Crystal & System & Method & Remark & Result \\
\hline
gaseous Ni(CO)(PF3) & name: carbonyl(trifluorophosphine)nickel & binary-encounter-Bethe (BEB) theory on G0W0 levels//ωB97X-D3(BJ) & not checked against measurements & peak total electron-impact ionization cross section 13.8 Å²; electron energy at the peak of the ionization cross section 110 eV \\
gaseous SOBr2 & name: thionyl bromide & binary-encounter-Bethe (BEB) theory on G0W0 levels//ωB97X-D3(BJ) & this method missed its lab check & peak total electron-impact ionization cross section 12.8 Å² \\
gaseous SiFBr2I & name: dibromofluoroiodosilane & binary-encounter-Bethe (BEB) theory on Hartree-Fock orbitals with an ωB97M-V threshold & this method missed its lab check & peak total electron-impact ionization cross section 15.3 Å² \\
gaseous AlBr & name: aluminium monobromide & binary-encounter-Bethe (BEB) theory on Hartree-Fock orbitals with an ωB97M-V threshold & this method missed its lab check & peak total electron-impact ionization cross section 7.84 Å² \\
gaseous Si(OH)(OEt)2 & name: diethoxo(hydroxo)silicon & binary-encounter-Bethe (BEB) theory on G0W0 levels//ωB97X-D3(BJ) & this method missed its lab check & peak total electron-impact ionization cross section 20.1 Å² \\
gaseous Hf(O)H2 & name: dihydridooxohafnium & binary-encounter-Bethe (BEB) theory on G0W0 levels//ωB97X-D3(BJ) & not checked against measurements & peak total electron-impact ionization cross section 7.63 Å²; electron energy at the peak of the ionization cross section 71 eV \\
gaseous BH2Et & name: ethylborane & binary-encounter-Bethe (BEB) theory on G0W0 levels//ωB97X-D3(BJ) & this method missed its lab check & peak total electron-impact ionization cross section 8.81 Å² \\
gaseous Ni(PF3)4 & name: tetrakis(trifluorophosphine)nickel & binary-encounter-Bethe (BEB) theory on G0W0 levels//ωB97X-D3(BJ) & not checked against measurements & peak total electron-impact ionization cross section 26.9 Å²; electron energy at the peak of the ionization cross section 115 eV \\
gaseous Al(NEtMe2) & name: (ethyldimethylamine)aluminium & binary-encounter-Bethe (BEB) theory on G0W0 levels//ωB97X-D3(BJ) & this method missed its lab check & peak total electron-impact ionization cross section 19.4 Å² \\
gaseous Cu(nacnac)(PH3) & name: (N,N'-dimethyl-2,4-pentanediiminato)(phosphine)copper & binary-encounter-Bethe (BEB) theory on G0W0 levels//ωB97X-D3(BJ) & not checked against measurements & peak total electron-impact ionization cross section 33.3 Å²; electron energy at the peak of the ionization cross section 78 eV \\
gaseous PS2 & name: phosphorus disulfide & binary-encounter-Bethe (BEB) theory on Hartree-Fock orbitals with an ωB97M-V threshold & this method missed its lab check; its ionization threshold is unsure & peak total electron-impact ionization cross section 10.3 Å² \\
gaseous Si(OMe)3 & name: trimethoxosilicon & binary-encounter-Bethe (BEB) theory on G0W0 levels//ωB97X-D3(BJ) & this method missed its lab check & peak total electron-impact ionization cross section 17.3 Å² \\
gaseous InMe2(OAc) & name: (acetato)dimethylindium & binary-encounter-Bethe (BEB) theory on G0W0 levels//ωB97X-D3(BJ) & this method missed its lab check & peak total electron-impact ionization cross section 18.7 Å² \\
gaseous [InBr3]2 & name: indium tribromide dimer & binary-encounter-Bethe (BEB) theory on Hartree-Fock orbitals with an ωB97M-V threshold & this method missed its lab check & peak total electron-impact ionization cross section 28.7 Å² \\
gaseous GaHMeCl & name: chlorohydrido(methyl)gallium & binary-encounter-Bethe (BEB) theory on Hartree-Fock orbitals with an ωB97M-V threshold & this method missed its lab check & peak total electron-impact ionization cross section 9.39 Å² \\
gaseous WF2Cl2 & name: dichlorodifluorotungsten & binary-encounter-Bethe (BEB) theory on G0W0 levels//ωB97X-D3(BJ) & not checked against measurements & peak total electron-impact ionization cross section 13.6 Å²; electron energy at the peak of the ionization cross section 81 eV \\
gaseous StBu & name: tert-butanethiyl radical & binary-encounter-Bethe (BEB) theory on G0W0 levels//ωB97X-D3(BJ) & this method missed its lab check & peak total electron-impact ionization cross section 15.6 Å² \\
gaseous SbF5 & name: antimony pentafluoride & binary-encounter-Bethe (BEB) theory on Hartree-Fock orbitals with an ωB97M-V threshold & this method missed its lab check; its ionization threshold is unsure & peak total electron-impact ionization cross section 7.42 Å² \\
gaseous Mo(CNMe) & name: (methyl isocyanide)molybdenum & binary-encounter-Bethe (BEB) theory on G0W0 levels//ωB97X-D3(BJ) & not checked against measurements; a ground state's spin is unsure & peak total electron-impact ionization cross section 15.3 Å²; electron energy at the peak of the ionization cross section 64 eV \\
gaseous BCl(NMe3) & name: chloro(trimethylamine)boron & binary-encounter-Bethe (BEB) theory on G0W0 levels//ωB97X-D3(BJ) & this method missed its lab check & peak total electron-impact ionization cross section 17.5 Å² \\
gaseous ZnEt(iBu) & name: ethyl(isobutyl)zinc & binary-encounter-Bethe (BEB) theory on G0W0 levels//ωB97X-D3(BJ) & this method missed its lab check & peak total electron-impact ionization cross section 21.1 Å² \\
gaseous c-C4H6F2 & name: 1,1-difluorocyclobutane & binary-encounter-Bethe (BEB) theory on G0W0 levels//ωB97X-D3(BJ) & this method missed its lab check & peak total electron-impact ionization cross section 11.7 Å² \\
gaseous Te(CF3)Cl & name: chloro(trifluoromethyl)tellurium & binary-encounter-Bethe (BEB) theory on Hartree-Fock orbitals with an ωB97M-V threshold & this method missed its lab check & peak total electron-impact ionization cross section 11.2 Å² \\
gaseous thd & name: the neutral radical of the 2,2,6,6-tetramethyl-3,5-heptanedionato ligand & binary-encounter-Bethe (BEB) theory on G0W0 levels//ωB97X-D3(BJ) & this method missed its lab check & peak total electron-impact ionization cross section 31.8 Å² \\
gaseous WOF4(AsH3) & name: (arsine)tetrafluorooxotungsten & binary-encounter-Bethe (BEB) theory on G0W0 levels//ωB97X-D3(BJ) & not checked against measurements & peak total electron-impact ionization cross section 14.7 Å²; electron energy at the peak of the ionization cross section 95 eV \\
gaseous CoCl2(OH) & name: dichloro(hydroxo)cobalt & binary-encounter-Bethe (BEB) theory on G0W0 levels//ωB97X-D3(BJ) & not checked against measurements & peak total electron-impact ionization cross section 11.5 Å²; electron energy at the peak of the ionization cross section 85 eV \\
gaseous Nb(NtBu)H2 & name: (tert-butylimido)dihydridoniobium & binary-encounter-Bethe (BEB) theory on G0W0 levels//ωB97X-D3(BJ) & not checked against measurements & peak total electron-impact ionization cross section 21.0 Å²; electron energy at the peak of the ionization cross section 69 eV \\
gaseous Cr(CO)5(CNMe) & name: pentacarbonyl(methyl isocyanide)chromium & binary-encounter-Bethe (BEB) theory on G0W0 levels//ωB97X-D3(BJ) & not checked against measurements & peak total electron-impact ionization cross section 26.5 Å²; electron energy at the peak of the ionization cross section 89 eV \\
gaseous MgCp(tBu) & name: (tert-butyl)(cyclopentadienyl)magnesium & binary-encounter-Bethe (BEB) theory on G0W0 levels//ωB97X-D3(BJ) & this method missed its lab check & peak total electron-impact ionization cross section 27.4 Å² \\
gaseous SiHF2 & name: difluorosilyl radical & binary-encounter-Bethe (BEB) theory on G0W0 levels//ωB97X-D3(BJ) & this method missed its lab check & peak total electron-impact ionization cross section 5.34 Å² \\
gaseous SiH2(OEt)2 & name: diethoxysilane & binary-encounter-Bethe (BEB) theory on Hartree-Fock orbitals with an ωB97M-V threshold & this method missed its lab check & peak total electron-impact ionization cross section 16.6 Å² \\
gaseous ZrCl3(NMe2) & name: trichloro(dimethylamido)zirconium & binary-encounter-Bethe (BEB) theory on G0W0 levels//ωB97X-D3(BJ) & not checked against measurements & peak total electron-impact ionization cross section 22.7 Å²; electron energy at the peak of the ionization cross section 71 eV \\